Calculated properties

According to rev-vdW-DF2, the band of the Si-O stretch of OH bonded to Hf and Si (one mode per cell) at the reacting site after the step O-HfI3* + H2O → O-HfI2(OH)* + HI (earlier: HfI4 binds at O-H and loses I as HI) on Q³ α-cristobalite SiO2(101) surface (4.9 SiOH nm⁻²) (1.6 nm² supercell) (remark: not checked against measurements; the product may have lower forms; less sure, as it couples to atoms that were held) has an infrared band strength per cell for out-of-plane polarisation of 34 km/mol.